Calculated properties

formula  space group  case  functional  remark  surface formation energy [J/m^2]
LaAl12  I4/mmm  (112) surface  DFT (r2SCAN)  -  0.97
SrAuGa (211) surface  P2$_{1}$3  -  r²SCAN+rVV10  -  0.97
Hf$_{5}$Sn$_{2}$ (100) surface  C2/m  -  DFT (r2SCAN)  -  1.66
Ba$_{2}$MgAsP (021) surface  Cmc2$_{1}$  -  DFT (r2SCAN)  may be polar  0.66